Calculated properties

Compound; Symmetry; System; Method; Remark; Result
ferroelectric orthorhombic hafnium dioxide; -; substitutional La on the Hf site, charge +1, spin 1, about C1 symmetry, nucleus: Hf with 7 O at 2.03 to 2.26 Å, 8.28 Å from the atom with the most spin; HSE06 hybrid DFT; "a lower, rearranged state exists; the defect's images may have set the spin's place; the electron may be partly the host's own; the isotropic part lacks core polarization"; "isotropic component of the ¹⁷⁷Hf hyperfine tensor 6.39 MHz; ¹⁷⁷Hf anisotropic hyperfine parameter b (A∥ = a + 2b) 2.53 MHz"
monoclinic zirconium oxide; #14; complex of substitutional Al on the Zr site and substitutional N on the O site, charge +3, at a 3-fold site of O, C1 symmetry, atom: the defect's N, with 2 O, 1 Al and 1 Zr as neighbours; r2SCAN meta-GGA; -; "on-site force constant along the stiffest axis (all other atoms fixed) 51.1 eV/Å²; second-largest eigenvalue of the single-atom Hessian (all other atoms frozen) 32.5 eV/Å²; smallest eigenvalue of the on-site force-constant matrix with all other atoms held fixed 8.36 eV/Å²"
α-cristobalite SiO2(101) with 4.9 single silanols per nm²; -; "band of the C-C stretch of CH3 bonded to C (mixed with the rock of CH3 bonded to C; the higher in wavenumber of 2 such; 2 modes per cell) at the reacting site after the step O-H* + Hf(OEt)4 → O-Hf(OEt)3* + EtOH, 1.6 nm² cell"; rev-vdW-DF2; "not checked against measurements; the product may have lower forms"; IR intensity per cell from the dynamic dipole normal to the surface 33 km/mol
w-aluminum nitride; -; complex of substitutional Ge on the Al site and substitutional Zn on the Al site, charge 0, atom: N with 1 Ge at 1.83 Å, 2 Al at 1.88 to 1.89 Å and 1 Zn at 2.06 Å, 1.8 Å from the defect; r²SCAN ΔSCF; such values missed their lab check; "N 1s core-electron binding energy shift (ΔCEBE) relative to the pristine lattice 0.27 eV; initial-state component of the nitrogen 1s XPS chemical shift, referenced to the defect-free host 0.54 eV; final-state relaxation contribution to the N 1s BE shift from the perfect-lattice value -0.27 eV"
perovskite SrTiO3 with 4 Pb for Sr in 8 formula units; -; one quasi-random cell, stress-free, space group P42mc; r²SCAN+rVV10; not checked against measurements; largest deviation of O from its ideal lattice site 0.09 Å
amorphous 2:1:3 indium-gallium-zinc oxide; -; "Zn atom (bonded to 5 O; 3.61 Å from the defect) at interstitial H (charge +1; as a hydroxyl; nearest metals Zn at 2.4 Å, Zn at 2.4 Å, In at 2.5 Å, In at 2.6 Å and In at 2.7 Å)"; HSE06 on r²SCAN geometries; "such values missed their lab check; a learned potential made the glass"; ⁶⁷Zn quadrupole coupling constant (C_Q) -9.9 MHz
ordered Hf0.5Zr0.5O2; #7; complex of substitutional F on the O site and substitutional Y on the Zr site, polar orthorhombic phase, Hf and Zr in alternate (001) planes, charge -2, on the O site with 2 Zr at 2.04 to 2.16 Å and 1 Hf at 2.13 Å, atom: Y with 1 F at 2.19 Å and 6 O at 2.21 to 2.41 Å, part of the defect; PBEsol ΔSCF on r²SCAN geometries; such values missed their lab check, which had only other elements; Y 3d binding energy minus that of yttrium substituting for hafnium in charge state -1 -0.25 eV
pristine Ir(111); -; band of the symmetric C-H stretch of CH2 bonded to C and Zn (one mode per cell) at the reacting site after the step ZnEt2 → ZnEt* + Et*, 1.0 nm² cell; rev-vdW-DF2; the product may have lower forms; d_avg of the bonds involved in the stretching mode 1.103 Å
rutile germanium oxide; #136; complex of substitutional As on the Ge site and a H interstitial, charge +1, spin 1/2, about C1 symmetry, nucleus: O with 2 Ge at 1.87 to 1.90 Å and 1 As at 1.97 Å, 1.97 Å from the atom with the most spin; PBEsol on HSE06 geometries; this charge is never the stable one; "¹⁷O Fermi contact term -97.3 MHz; anisotropic ¹⁷O hyperfine coupling constant b (A∥ = a + 2b) -10.8 MHz; CQ(¹⁷O) 7.88 MHz; Voronoi atomic spin population ρ 0.074 electrons"
one Pt atom on free-standing single-layer 1H-MoS2 with 2 S vacancies at nearest separation across the two faces, at +2% (tensile) biaxial strain; -; -; rev-vdW-DF2 on r²SCAN+rVV10 geometries; "not checked against measurements; the top is a crossing of two electronic states; leaving the opening costs more"; penetration barrier through the sheet from the landing site 1.48 eV
B(OH)2-OSi(OH)3 + HF reaction in water (B–O cleavage, borosilicate glass cluster model); -; no further explicit waters, etchant at 1 mol/L, associative path; DLPNO-CCSD(T)/CBS//B3LYP-D4 plus ωB97M-V/SMD solvation; this method missed its lab check; "ΔG‡ at 25 °C (maximum rise in G from the reactants or any prior minimum) 111.4 kJ/mol; decadic logarithm of the Eyring–Polanyi rate per bond in s⁻¹ at 25 °C with etchant at 1 mol dm⁻³ -6.7"
polar orthorhombic HfO2 (Pca2₁) with N on 3.12% of anion sites, charge-compensated by vacancies on 1.56% of O sites; -; clamped to the polar phase's (111) plane at +2% biaxial strain, in its own lowest orientation, Hf32O61N2 cell; HSE06 on r²SCAN+rVV10 geometries; not checked against measurements; "offset of the highest occupied level from that of the polar Pca2_1 film, aligned at the anions 0.00 eV; CBM relative to the polar Pca21 film's CBM, anion-aligned 0.00 eV"
amorphous 1:4:1 indium-gallium-zinc oxide; -; "Zn atom (bonded to 5 O; 3.35 Å from the defect) at interstitial H (charge -1; as H on metal; nearest metals Ga at 1.6 Å, Ga at 1.6 Å, Ga at 2.5 Å, Ga at 3.1 Å and Ga at 3.3 Å)"; LAK on r²SCAN geometries; "such values missed their lab check; a learned potential made the glass; usually not the lowest form at this charge; includes a lasting rearrangement of the glass; the sign means little, as η is near 1"; ⁶⁷Zn quadrupole coupling constant (C_Q) -14.4 MHz
Hf(NH2)3F···NH3 precursor complex on the gas-phase protolysis pathway to Hf(NH2)4 + HF; -; singlet; ωB97X-D3(BJ); -; "Hf-F internuclear distance for the bond broken in going from reactants to products 1.96 Å; hafnium-fluorine bond order from Mayer analysis for the bond that the reaction breaks 0.91; H-N internuclear distance for the bond broken in going from reactants to products 1.02 Å; hydrogen-nitrogen bond order from Mayer analysis for the bond that the reaction breaks 0.98; Hf–N distance (bond formed in the reaction) 2.46 Å; bond order (Mayer) of the Hf–N bond formed on going from reactants to products 0.27"
sapphire (aluminium oxide); -; complex of substitutional C on the O site and a Cu interstitial, in its lowest form at each charge; DD-r²SCAN; not checked against measurements; "acceptor ionization energy (0/-) 6.27 eV; rate of change with pressure of ET − EV for the (0/-1) level 14 meV/GPa; shift per unit pressure of the (0/-1) trap depth measured from the conduction band edge, EC − ET 36 meV/GPa"
AlH2F(ads) → AlH2(ads) + F(ads) on RuAl(110) with mixed Al/Ru termination; -; -; RPBE//rev-vdW-DF2; the top lies below the separated reactants or products; "reaction barrier measured from the adsorbed reactant 1.63 eV; transition-state energy relative to the gas-phase reactant -1.65 eV"
amorphous In-Ga oxide (In:Ga = 1:2); -; O atom (bonded to 2 In and 2 Ga at 1.85 to 2.25 Å), defect-free, quenched sample 4; r²SCAN with semicore states; "such values missed their lab check; a learned potential made the glass"; ¹⁷O quadrupole coupling constant (C_Q) 2.02 MHz
bare (0001) surface of β-Si3N4 in a reconstructed form; -; one impact of a neutral 25 eV N atom, incident along the normal, aimed at a point 0.1 Å from the highest Si atom, on a line that passes 0.10 Å from Si 0.6 Å below the top and 1.66 Å from N at the top, slab at 0 K, depths below the host's highest atom, negative above it; r²SCAN molecular dynamics; one trajectory, not a mean; "potential energy gained by the system at time 0.5 fs -0.04 eV; potential energy gained by the system at time 3.9 fs -0.03 eV; potential energy gained by the system at time 7.3 fs 0.17 eV; potential energy gained by the system at time 10.7 fs 1.05 eV; potential energy gained by the system at time 14.2 fs 17.36 eV; potential energy gained by the system at time 17.6 fs 4.67 eV"
amorphous 1:1:2 indium-gallium-zinc oxide; -; "O atom (bonded to 3 In and 1 Zn; 3.14 Å from the defect) at interstitial H (charge -1; as H on metal; nearest metals Ga at 1.7 Å, Zn at 2.2 Å, In at 2.2 Å, Zn at 2.8 Å and In at 3.1 Å)"; LAK on r²SCAN geometries; "such values missed their lab check; a learned potential made the glass; usually not the lowest form at this charge"; ¹⁷O quadrupole coupling constant (C_Q) 0.82 MHz
zinc-blende gallium(III) arsenide; #216; Cl interstitial, charge +1; DFT (PBEsol); "from a small supercell, whose images affect the defect strongly; rough, as an atom is too loosely held to be harmonic"; "bond-stretching force constant k between Cl and its nearest As neighbor 7.9 eV/Å²; bond-stretching force constant k between Cl and its nearest Ga neighbor 6.1 eV/Å²; k_stretch(Cl–As) for the 2nd closest As atom to Cl 2.5 eV/Å²; Cl–Ga stretching force constant for the 2nd to 3rd nearest Ga atoms 1.1 eV/Å²"
subsurface O_i at the Si-terminated MnP-type RhSi(011) surface; -; axes b < a < c, the most weakly bound atom of an adsorbed layer of 10.1 O atoms/nm² (8 per cell), with the others left on the surface, most stable site up to 2.15 Å deep; rev-vdW-DF2; "this method missed its lab check on pure metals; the layer reconstructs the surface, and other reconstructions may be lower; a whole plane shifted sideways, so it may depend on the slab's size; metastable, as a structure with a displaced host atom lies lower; reference state: metastable, as a structure with a displaced host atom lies over 1 eV lower"; E − E(O on surface) 0.54 eV
amorphous Ta2O5 with 4.7 OH per nm²; -; "reaction O-TiCl3* + H2O → O-TiCl2(OH)* + HCl (co-reactant's ligand exchange; following O-H* + TiCl4 → O-TiCl3* + HCl; the grafted Ti is bonded to two O and one OH of the surface), 1.27 nm² cell"; rev-vdW-DF2//r²SCAN+rVV10; "r2SCAN+rVV10 missed its lab check on barriers; a higher saddle may lie on the way; one patch of a glass that a learned potential made; the barrier may be largely the molecule's release from another site"; "activation energy from the adsorbed state 0.90 eV; relative energy of the TS (separated reactants = 0) 0.09 eV; reverse reaction barrier, measured from an intermediate 0.48 eV; effective activation barrier E_eff (maximum height of any state above any preceding state, desorption included) 1.03 eV"
amorphous In-Ga-O with In:Ga = 2:1; -; O atom (bonded to 4 In at 2.17 to 2.26 Å), defect-free, quenched sample 7; LAK on r²SCAN geometries; "such values missed their lab check; a learned potential made the glass"; ¹⁷O quadrupole coupling constant (C_Q) -2.77 MHz
(2×1) dimer reconstruction of silicon (100) bearing one chemisorbed hydrogen atom on each dimer atom; -; reaction Si-H* + Al(iBu)3 → Si-Al(iBu)2* + isobutane (ligand exchange on a hydrogen-ended surface), 1.18 nm² cell; HSE06-D3(BJ)//r²SCAN+rVV10 with a ωB97M-V cluster correction; not checked against measurements; "reactant Ead (negative for exothermic adsorption) -0.98 eV; energy of the separated products relative to the separated reactants -0.99 eV; net energy change for adsorption plus surface reaction, starting from separated reactants and excluding product desorption -1.32 eV; E_des of the gas-phase product 0.32 eV"
(CH3)3CNH2* → CH3C(CH2)(CH3)NH2* + H* on Rh(111) with 2.5 Me-amd per nm²; -; 1.57 nm² cell, Me-amd: N,N'-dimethylacetamidinate; harmonic transition-state theory on r²SCAN+rVV10//rev-vdW-DF2; "the same calculation in rev-vdW-DF2 missed its lab check on clean surfaces' barriers; the slab's lower magnetic state isn't used; may be too fast, as any rise to the separated fragments isn't counted"; "base-10 logarithm of the forward reaction rate constant in s⁻¹ at 200 °C 6.5; base-10 logarithm of the forward reaction rate constant in s⁻¹ at 300 °C 7.6; base-10 logarithm of the forward reaction rate constant in s⁻¹ at 400 °C 8.3"
the gas-phase reaction Cr(PF3)5 → Cr(PF3)4 + PF3; -; -; a collision-limit estimate on ωB97M(2)//PBE0-D3(BJ); not checked against measurements; "upper-bound log10 k(p→∞) at 200 °C, with k in s⁻¹ -1.4; upper-bound log10 k(p→∞) at 300 °C, with k in s⁻¹ 2.2; upper-bound log10 k(p→∞) at 400 °C, with k in s⁻¹ 4.7"
the transition state of the gas-phase protolysis Ta(CH3O)Br4 + CH3OH → Ta(CH3O)2Br3 + HBr; -; singlet path; ωB97X-D3(BJ); -; "imaginary frequency ν‡ (absolute value) 424 1/cm; sum of Hirshfeld charges on the atoms of the first reactant 0.00 e"
CuInP2S6-type monolayer of CuBiP2S6 in its polar form; -; the polar form is taken with its dipole pointing up, in an applied vertical field D/ε0, positive upward, atoms held fixed; DFT (PBEsol); not checked against measurements; clamped-ion out-of-plane polarizability per unit area over ε_0 (derivative of the potential step with respect to the field) 5.27 Å
Co at the coincidence interface between Rh(111) and bilayer graphene; -; one solute atom per 0.81 nm², matched at 13:16 surface cells, rotated by 13.9°, graphene strained by -1.6% and -1.6%; r²SCAN+rVV10; "not checked against measurements; an idealized interface, with no sites tried inside the graphene"; E_seg,min (from a bulk Rh substitutional site, negative if bound) -0.29 eV
the reaction MoH2(EtCp)2* → MoH2(cyclo[C(CH2CH2)CHCHCHCH])(EtCp)* + H* on Mo(110) precovered with 9.1 O per nm²; -; 1.75 nm² cell; harmonic transition-state theory on RPBE//rev-vdW-DF2; may be too fast, as any rise to the separated fragments isn't counted; log10 of the reactive sticking probability at 300 °C, assuming no blocking by the layer -13.4
F-43m AlP host with silicon incorporated at 3.12% of the aluminum lattice positions (7.6×10²⁰ cm⁻³); -; periodic array of neutral dopants, at the undoped r2SCAN lattice, no spin-orbit coupling; r2SCAN meta-GGA; not checked against measurements; "ΔE_VBM (doped minus undoped, host cores aligned) -0.032 eV; unfolded spectral weight of the valence band maximum 99 %; VBM weight on Si 0.3 %; shift of the conduction band minimum on doping, referenced to the host atomic cores -0.058 eV; spectral weight PKm(k) of the conduction band edge state 98 %; Si-projected weight of the conduction-band edge 3.9 %"
aqueous reaction of HF with the Si model cluster SiH3-SiH3 that cleaves its Si–Si bond; -; 1 further explicit water, etchant at 1 mol/L, direct path with no adduct; PBE0-D3(BJ)/SMD//B3LYP-D4; "this method missed its lab check; the change with temperature is unreliable; a structure keeps a stray imaginary mode"; decadic logarithm of the Eyring–Polanyi rate per bond in s⁻¹ at 80 °C with etchant at 1 mol dm⁻³ -10.1